{"formula": "B₂SeS₂", "sg": "C2/c, monoclinic", "xc": "r²SCAN+rVV10", "net magnetization [μ_B/atom]": 0.00}
{"formula": "Zr8TaN9", "sg": "I4/mmm", "xc": "DFT (r2SCAN)", "net magnetization [μ_B/atom]": 0.00}